DFT results

Task: estimate the PBEsol result for a neutral Se-on-Ag antisite (SeAg) (next to 3 Ag, 3 Se and 1 Te) in Ag2SeSrTe (P3m1, trigonal) (calculated in a cell of 30 atoms) (remark: doubtful).
Answer: total spin moment per cell 0.003 Bohr magnetons and maximum site-projected spin moment 0.000 Bohr magnetons

Task: estimate the r2SCAN result for a Ru substitutional on Co (RuCo) (site 3 of 4) in intermetallic Rh3Co4 (R3m, rhombohedral) (doped with 25% ruthenium) (remark: doubtful: two programs disagree under PBEsol).
Answer: total spin moment per cell 8.724 Bohr magnetons

Q: What does r2SCAN give for a Ti substitutional on Al (TiAl) (site 3 of 3) in zinc indium aluminum oxide Zn2InAl3O8 (P1, triclinic) (1 out of 6) (remark: doubtful: the moment doesn't fit the electron count, so bands are partly filled on this k-mesh)?
A: The total spin moment per cell is 0.695 Bohr magnetons and the maximum site-projected spin moment is 0.581 Bohr magnetons.

Task: estimate the r2SCAN result for a Pb substitutional on Tl (PbTl) in lithium thallium titanium chloride LiTl2TiCl6 (R-3, rhombohedral) (1 out of 8).
Answer: total spin moment per cell 5 Bohr magnetons

Q: What does PBEsol give for a Ti substitutional on vanadium (Ti_V) (15-fold site) in Mn5Si3-type Si3V5 (1 out of 20) (remark: doubtful: two programs disagree under PBEsol)?
A: The total spin moment per cell is 0.000 Bohr magnetons.

Task: estimate the r2SCAN result for a Hf substitutional on U (HfU) (site 1 of 3) in beta-O8U3 (1 out of 12).
Answer: total spin moment per cell 6 Bohr magnetons and maximum site-projected spin moment 0.887 Bohr magnetons

Q: What does AM05 give for a neutral W vacancy (VW) (site 2 of 2) in hafnium tungsten oxide HfWO5 (Pm, monoclinic) (calculated in a cell of 28 atoms)?
A: The total spin moment per cell is 5.963 Bohr magnetons and the maximum site-projected spin moment is 0.924 Bohr magnetons.

Q: What does r2SCAN+rVV10 give for a neutral Mn vacancy (VMn) in titanium manganese oxide TiMnO4 (Cccm, orthorhombic) (calculated in a cell of 36 atoms)?
A: The total spin moment per cell is 11 Bohr magnetons and the maximum site-projected spin moment is 2.563 Bohr magnetons.

Q: What does PBEsol give for a Zr substitutional on U (ZrU) in intermetallic UIr2 (Fd-3m, cubic) (1 out of 8) (remark: doubtful)?
A: The total spin moment per cell is 7.385 Bohr magnetons.

Q: What does PBEsol give for a neutral Mo-on-Cu antisite in MoCuAl2 (P4/mmm) (32-atom cell) (remark: doubtful)?
A: The total spin moment per cell is 0.658 Bohr magnetons.

Q: What does r2SCAN give for a neutral H vacancy (VH) in KCrC4H4O10 (C2/m, monoclinic) (calculated in a cell of 40 atoms)?
A: The total spin moment per cell is 5.001 Bohr magnetons and the maximum site-projected spin moment is 2.835 Bohr magnetons.

Task: estimate the r2SCAN+rVV10 result for a Te substitutional on Cu (TeCu) in 3R-CuLaO2 (doped with 25% tellurium).
Answer: total spin moment per cell 1 Bohr magnetons and maximum site-projected spin moment 0.152 Bohr magnetons

Task: estimate the HSE06 result for a Cl substitutional on Br (ClBr) (5-fold site) in sodium iron bromide Na2FeBr4 (Cmmm, orthorhombic) (doped with 25% chlorine).
Answer: total spin moment per cell 4 Bohr magnetons and maximum site-projected spin moment 3.695 Bohr magnetons

Q: What does PBEsol give for a neutral Ge vacancy (VGe) (site 2 of 3) in strontium germanide SrGe2 (Pnma, orthorhombic) (calculated in a cell of 24 atoms) (remark: doubtful: the moment doesn't fit the electron count, so bands are partly filled on this k-mesh)?
A: The total spin moment per cell is 0.625 Bohr magnetons and the maximum site-projected spin moment is 0.062 Bohr magnetons.

Task: estimate the BEEF-vdW result for a Hf substitutional on Sc (HfSc) in lutetium scandium aluminum oxide Lu2ScAlO6 (R3, rhombohedral) (1 out of 4).
Answer: total spin moment per cell 1 Bohr magnetons and maximum site-projected spin moment 0.196 Bohr magnetons

Task: estimate the optB86b-vdW result for Ru substituting for In in CuAu-ordered CuInS2 (P-4m2) (1 in 8).
Answer: total spin moment per cell 0.926 Bohr magnetons and maximum site-projected spin moment 0.514 Bohr magnetons

Q: What does r2SCAN give for Co substituting for Cu in wurtzite-stannite Cu2ZnGeS4 (Pmn21) (12.5% Co)?
A: The total spin moment per cell is 2 Bohr magnetons and the maximum site-projected spin moment is 1.807 Bohr magnetons.

Q: What does GAM give for the neutral F interstitial (F_i) in spinel MnO2 (calculated in a cell of 24 atoms) (remark: not the ground state)?
A: The total spin moment per cell is 25 Bohr magnetons and the maximum site-projected spin moment is 3.178 Bohr magnetons.

Task: estimate the rVV10 result for a Co substitutional on Ge (CoGe) in orthorhombic CuGeO3 (1 out of 6) (remark: not the ground state; doubtful: two programs disagree under rVV10).
Answer: total spin moment per cell 3 Bohr magnetons and maximum site-projected spin moment 2.572 Bohr magnetons

Q: What does PBEsol give for a Si substitutional on B (SiB) (5-fold site) in B3CsH8 (Cmcm, orthorhombic) (1 out of 18)?
A: The total spin moment per cell is 1 Bohr magnetons and the maximum site-projected spin moment is 0.061 Bohr magnetons.

Q: What does PBEsol give for Sr substituting for Hf in HfGeO4 (I41/a) (1 in 4)?
A: The total spin moment per cell is 2 Bohr magnetons and the maximum site-projected spin moment is 0.217 Bohr magnetons.

Task: estimate the HSE06 result for a neutral Cl vacancy (VCl) in ClO3Tl (R3m, rhombohedral) (calculated in a cell of 35 atoms).
Answer: total spin moment per cell 1 Bohr magnetons

Q: What does PBEsol+D3(BJ) give for an As substitutional on O (AsO) in cinnabar-type HgO (1 out of 12)?
A: The total spin moment per cell is 0.997 Bohr magnetons and the maximum site-projected spin moment is 0.253 Bohr magnetons.

Task: estimate the vdW-DF2 result for Ga substituting for Zn in ilmenite-type ZnTiO3 (R-3) (1 in 8).
Answer: total spin moment per cell 0.998 Bohr magnetons and maximum site-projected spin moment 0.120 Bohr magnetons

Task: estimate the DSH result for a Te substitutional on Ag (TeAg) in AgC2N3 (Pnma, orthorhombic) (1 out of 8) (remark: doubtful).
Answer: total spin moment per cell 1 Bohr magnetons

Task: estimate the r2SCAN result for a neutral P vacancy (VP) (site 1 of 4) in Al7As4GaP4 (P1, triclinic) (calculated in a cell of 32 atoms) (remark: doubtful: the moment doesn't fit the electron count, so bands are partly filled on this k-mesh).
Answer: total spin moment per cell 0.500 Bohr magnetons and maximum site-projected spin moment 0.049 Bohr magnetons

Task: estimate the PBEsol result for W substituting for Se in Rb2SeCl6 (Fm-3m) (1 in 4).
Answer: total spin moment per cell 2 Bohr magnetons and maximum site-projected spin moment 1.268 Bohr magnetons

Task: estimate the PBEsol result for a Cd substitutional on Ga (CdGa) in ordered Ga0.4Al0.6N (Imm2, orthorhombic) (1 out of 10) (remark: doubtful: the moment doesn't fit the electron count, so bands are partly filled on this k-mesh).
Answer: total spin moment per cell 0.773 Bohr magnetons and maximum site-projected spin moment 0.155 Bohr magnetons

Task: estimate the PBEsol result for Na substituting for Sn in rutile SnO2 (P42/mnm) (25% Na).
Answer: total spin moment per cell 3 Bohr magnetons and maximum site-projected spin moment 0.693 Bohr magnetons

Task: estimate the PBEsol result for a neutral Rb vacancy in RbMnCl2Br (I4/mcm) (40-atom cell) (remark: doubtful).
Answer: total spin moment per cell 0.276 Bohr magnetons and maximum site-projected spin moment 4.207 Bohr magnetons

Task: estimate the PBEsol result for a Co substitutional on Mn (CoMn) in manganese boride Mn2B (I4/mcm, tetragonal) (1 out of 16) (remark: doubtful).
Answer: total spin moment per cell 1.552 Bohr magnetons

Q: What does r2SCAN give for a neutral I interstitial in SrCuO6I (P312) (27-atom cell) (remark: doubtful: two programs disagree under PBEsol)?
A: The total spin moment per cell is 3 Bohr magnetons and the maximum site-projected spin moment is 0.682 Bohr magnetons.